{"compound": "niobium iron germanide NbFeGe", "space_group": "Pnma", "system": "(010) facet, 5.7 Å film", "method": "DFT (PBEsol)", "surface energy [J/m2]": 2.6}
{"compound": "intermetallic Ti4InGa(100) slab", "space_group": "C2/m", "system": "13.5 Å film", "method": "HSE06 hybrid DFT", "remark": "doubtful: it includes the strain energy of another functional's geometry", "surface energy [J/m2]": 2.5}
{"compound": "Mg4Pt2Ga3", "space_group": "C2/m", "system": "(110) surface, 8.1 Å film", "method": "r²SCAN+D3(BJ)-ATM", "surface energy [J/m2]": 1.4}
{"compound": "Sc3SeSi(100) slab", "space_group": "P21/m", "system": "14.9 Å film", "method": "optB86b-vdW", "remark": "doubtful: it includes the strain energy of another functional's geometry", "surface energy [J/m2]": 1.0}
{"compound": "intermetallic Ta2Pt(100) slab", "space_group": "I4/mcm", "system": "12.7 Å film", "method": "PET-MAD-S 1.6 (machine-learned potential)", "surface energy [J/m2]": 2.7}
{"compound": "Ba3O", "space_group": "Cmme", "system": "(110) surface, 9.0 Å film", "method": "r2SCAN meta-GGA", "surface energy [J/m2]": 0.3}
{"compound": "intermetallic Pd4Ag3Ga(100) slab", "space_group": "I4/mmm", "system": "8.3 Å film", "method": "HSEsol", "remark": "doubtful: it includes the strain energy of another functional's geometry", "surface energy [J/m2]": 1.3}
{"compound": "Mg2SeTe(110) slab", "space_group": "I-42d", "system": "8.8 Å film", "method": "HISS", "remark": "doubtful: it includes the strain energy of another functional's geometry", "surface energy [J/m2]": 0.4}
{"compound": "La3NSeTe(110) slab", "space_group": "P21/m", "system": "7.6 Å film", "method": "HSE03", "remark": "doubtful: it includes the strain energy of another functional's geometry", "surface energy [J/m2]": 0.6}
{"compound": "Sc4PdIn3", "space_group": "P4/mmm", "system": "(110) surface, 7.0 Å film", "method": "DFT (PBEsol)", "surface energy [J/m2]": 1.2}
{"compound": "MgIr2In", "space_group": "Fm-3m", "system": "(110) surface, 11.1 Å film", "method": "MACE-MPA-0 (machine-learned potential)", "surface energy [J/m2]": 1.6}
{"compound": "platinum palladium germanide Pt4Pd5Ge4", "space_group": "I4/m", "system": "(101) facet, 3.7 Å film", "method": "DFT (PBEsol)", "surface energy [J/m2]": 1.5}
{"compound": "sodium magnesium aluminum sulfide NaMg2AlS4", "space_group": "I-42m", "system": "(100) facet, 12.0 Å film", "method": "BLYP", "remark": "doubtful: it includes the strain energy of another functional's geometry", "surface energy [J/m2]": 0.6}
{"compound": "Cu4MnSe4", "space_group": "I-42m", "system": "(001) surface, 22.2 Å film", "method": "r2SCAN meta-GGA", "surface energy [J/m2]": 0.6}
{"compound": "vanadium zinc nitride V3Zn2N", "space_group": "P4132", "system": "(001) facet, 9.7 Å film", "method": "r²SCAN+rVV10", "surface energy [J/m2]": 3.2}
{"compound": "magnesium copper aluminum germanide Mg3CuAl3Ge2", "space_group": "P-62m", "system": "(10-10) facet, 5.8 Å film", "method": "DFT-LDA", "remark": "doubtful: it includes the strain energy of another functional's geometry", "surface energy [J/m2]": 1.1}
{"compound": "F3HMgRb2(100) slab", "space_group": "Immm", "system": "6.1 Å film", "method": "SevenNet-0 (machine-learned potential)", "surface energy [J/m2]": 0.4}
{"compound": "intermetallic Ca2PtAu(010) slab", "space_group": "Amm2", "system": "7.8 Å film", "method": "DFT-LDA", "remark": "doubtful: it includes the strain energy of another functional's geometry", "surface energy [J/m2]": 1.0}
{"compound": "Ru3Pt5", "space_group": "P4/mmm", "system": "(110) surface, 5.8 Å film", "method": "PET-OMat-S (machine-learned potential)", "surface energy [J/m2]": 2.3}
{"compound": "intermetallic CuIn3(010) slab", "space_group": "P21/m", "system": "15.8 Å film", "method": "HSE06 hybrid DFT", "remark": "doubtful: it includes the strain energy of another functional's geometry", "surface energy [J/m2]": 0.6}
{"compound": "BrF3K2Pd(010) slab", "space_group": "Amm2", "system": "14.8 Å film", "method": "SevenNet-l3i5 (machine-learned potential)", "surface energy [J/m2]": 0.3}
{"compound": "CHf2N3Nb2(110) slab", "space_group": "P2/m", "system": "5.3 Å film", "method": "HISS", "remark": "doubtful: it includes the strain energy of another functional's geometry", "surface energy [J/m2]": 2.1}
{"compound": "intermetallic NiIn2(010) slab", "space_group": "Fddd", "system": "9.4 Å film", "method": "BEEF-vdW", "remark": "doubtful: it includes the strain energy of another functional's geometry", "surface energy [J/m2]": 0.7}
{"compound": "Ba2Pt3Zn6", "space_group": "P-62m", "system": "(10-10) surface, 13.5 Å film", "method": "PET-MAD-S 1.6 (machine-learned potential)", "surface energy [J/m2]": 0.7}
{"compound": "intermetallic Pd6Au5In(001) slab", "space_group": "Immm", "system": "12.5 Å film", "method": "HSE06 hybrid DFT", "remark": "doubtful: it includes the strain energy of another functional's geometry", "surface energy [J/m2]": 1.2}
{"compound": "intermetallic BaMg2AgGa(100) slab", "space_group": "I4mm", "system": "7.0 Å film", "method": "r2SCAN meta-GGA", "surface energy [J/m2]": 0.8}
{"compound": "hafnium tantalum niobium nitride HfTa2NbN4", "space_group": "P3m1", "system": "(11-20) facet, 6.0 Å film", "method": "HSE06 hybrid DFT", "remark": "doubtful: it includes the strain energy of another functional's geometry", "surface energy [J/m2]": 2.7}
{"compound": "intermetallic Zr4NbPd3(110) slab", "space_group": "P4/mmm", "system": "12.0 Å film", "method": "DFT-LDA", "remark": "doubtful: it includes the strain energy of another functional's geometry", "surface energy [J/m2]": 2.0}
{"compound": "AlNO2Zn2(100) slab", "space_group": "Cmc21", "system": "14.2 Å film", "method": "TM", "remark": "doubtful: it includes the strain energy of another functional's geometry", "surface energy [J/m2]": 1.0}
{"compound": "intermetallic Y2ZnAl(110) slab", "space_group": "Fm-3m", "system": "10.0 Å film", "method": "SevenNet-0 (machine-learned potential)", "surface energy [J/m2]": 0.9}
{"compound": "BiPSc2(11-20) slab", "space_group": "R3m", "system": "3.7 Å film", "method": "r2SCAN meta-GGA", "surface energy [J/m2]": 0.8}
{"compound": "calcium iron nitride Ca3FeN3", "space_group": "Cmcm", "system": "(110) facet, 12.8 Å film", "method": "HSE06 hybrid DFT", "remark": "doubtful: it includes the strain energy of another functional's geometry", "surface energy [J/m2]": 1.6}